{"compound": "β-AlF3", "method": "DFT-HSE06", "calculated band gap [eV]": 10.26, "experimental value": "AlF3 (R-3c): band gap 11.0 eV (approximate value)"}
{"compound": "Cd2 Cs2 Pb1 Te4", "space_group": "C2/m", "method": "r²SCAN+rVV10 shifted to the HSE06 gap", "calculated onset above band gap [eV]": 0.56, "onset of direct absorption at 10 per μm [eV]": 3.01, "direct absorption at 589 nm [per μm]": 0.00, "efficiency of an ideal solar cell 0.5 μm thick by direct absorption [%]": 11.2}
{"compound": "Ba2 Bi1 In1 O6", "space_group": "Pn-3", "method": "DFT-r2SCAN", "nearest neighbours (Bi–O) [Å]": 2.10, "nearest neighbours (In–O) [Å]": 2.15, "nearest neighbours (Ba–O) [Å]": 2.84}
{"compound": "Cu2 K2 S4 U1", "space_group": "C2/m", "method": "DFT-r2SCAN", "volume [Å³ per atom]": 22.4}